Computed values

Calculations on an In atom (neighbours O at 2.13, 2.17, 2.17, 2.21 and 2.35 Å; nearest metal Zn at 3.06 Å; 2.86 Å from the defect) at interstitial H (charge +1; as a hydroxyl; nearest metals In at 2.6 Å, In at 2.6 Å, In at 2.7 Å, Ga at 2.8 Å and Ga at 2.8 Å) in a-InGaZnO₄ (low density, 5.53 g/cc) with LAK on r2SCAN geometries (remark: such values missed their lab check, which had only other elements; a learned potential made the glass; includes a lasting rearrangement of the glass) yield a quadrupole coupling constant C_Q of ¹¹⁵In of 268 MHz and an EFG tensor asymmetry of 0.49.